Computed values

Ag(111)/KBr(001) (rock salt structure) | r²SCAN+rVV10 | equilibrium interfacial distance d0: 3.12 Å
Re(0001) on AlPO4(10−12) (berlinite structure) | r²SCAN+rVV10 | equilibrium interfacial distance d0: 1.92 Å
MoTe2 on MoO3 | r²SCAN+rVV10 (remark: unreliable, as it has next to no gap) | interlayer distance d: 3.04 Å
Cu(001)/AlPO4(10−12) (berlinite structure) | r²SCAN+rVV10 | equilibrium interfacial distance d0: 1.78 Å
MoSi2N4 monolayer/Bi(01-12) interface | r²SCAN+rVV10 | monolayer–substrate separation: 3.513 Å
Pb(111)/C(111) (diamond structure) | r²SCAN+rVV10 | equilibrium interfacial distance d0: 3.02 Å
Pb(111)/BaO-ended BaZrO3(001) (cubic perovskite structure) | r²SCAN+rVV10 | equilibrium interfacial distance d0: 3.02 Å
Cu(111)/BaO-ended BaTiO3(001) (cubic perovskite structure) | r²SCAN+rVV10 | equilibrium interfacial distance d0: 3.27 Å